First-principles data

Within RPBE//r2SCAN+rVV10, the reaction Cu* + 2 Cl* + 2 Hacac(g) → Cu vacancy + Cu(acac)2(g) + 2 HCl(g) at a top Cu atom (originally bonded to 4 Cl) on CuCl2(001) slab (periodic surface cell, 1.67 nm² in area) (remark: r2SCAN+rVV10 missed its lab check on which materials etch; a lower magnetic state may exist; its electronic state is in doubt) is found to have an overall reaction energy per atom removed of 1.45 eV.

Within r2SCAN+rVV10, the reaction Al* + 3 F* + 2 Al(CH3)3(g) → Al vacancy + 3 AlF(CH3)2(g) at a top Al atom (originally bonded to 3 F and 3 O) on fluorinated alpha-Al2O3(0001), 10.2 F/nm² (rebuilt surface structure, A_cell = 1.37 nm²) (remark: this method missed its lab check on which materials etch; the starting site has a lower form; the surface has many rebuilt forms, and lower ones may exist) is found to have an overall reaction energy per atom removed of 4.19 eV.

Within RPBE//r2SCAN+rVV10, the etch reaction ZrF4(s) + 2 CH3OH(g) → ZrF2(OCH3)2(g) + 2 HF(g) of bulk ZrF4 (C2/c) (remark: only r2SCAN+rVV10 has a lab check's verdict) is found to have an overall reaction energy per atom removed of 1.30 eV.

Within r2SCAN+rVV10, the reaction Hf* + 4 Cl* + Hhfac(g) → Hf vacancy + HfCl3(hfac)(g) + HCl(g) at a top Hf atom (originally bonded to 4 O and 3 Cl) on Cl-terminated (-111) surface of monoclinic HfO2 with 9.2 Cl atoms per nm² (periodic surface cell, 1.31 nm² in area) (remark: this method missed its lab check on which materials etch; includes the strain of a crowded layer; may include a rearrangement of the surface) is found to have an overall reaction energy per atom removed of 1.29 eV.

The reaction Al* + 3 F* + SiBr4(g) → Al vacancy + AlF2Br(g) + SiFBr3(g) at a top Al atom (originally bonded to 4 F and 2 O) on AlOF (amorphous) (rebuilt surface structure, A_cell = 1.39 nm²) was studied in RPBE//r2SCAN+rVV10 (remark: r2SCAN+rVV10 missed its lab check on which materials etch; one site of one small amorphous model), where its overall reaction energy per atom removed equals 2.78 eV.

The reaction Mg* + 2 F* + CH4(g) → Mg vacancy + MgF(CH3)(g) + HF(g) at a top Mg atom (originally bonded to 5 F) on MgF2(110) slab (periodic surface cell, 1.58 nm² in area) was studied in ωB97M-V//r2SCAN+rVV10 (remark: r2SCAN+rVV10 missed its lab check on which materials etch), where its overall reaction energy per atom removed equals 7.91 eV.

Within rev-vdW-DF2//r2SCAN+rVV10, the reaction Co* + 2 Hacac(g) → Co vacancy holding 2 H + Co(acac)2(g) at a top Co atom (originally bonded to 5 O) on bare CoO(100) (1.42 nm² cell) (remark: r2SCAN+rVV10 missed its lab check on which materials etch; a structure isn't fully relaxed; another spin state is close in energy; its electronic state is in doubt) is found to have an overall reaction energy per atom removed of -0.89 eV.

The reaction Ga* + 3 F* + 3 Sn(acac)2(g) → Ga vacancy + Ga(acac)3(g) + 3 SnF(acac)(g) at a top Ga atom (originally bonded to 5 F) on (01-12) GaF3 at the fivefold site (periodic surface cell, 2.01 nm² in area) was studied in r2SCAN+rVV10 (remark: this method missed its lab check on which materials etch), where its overall reaction energy per atom removed equals 2.79 eV.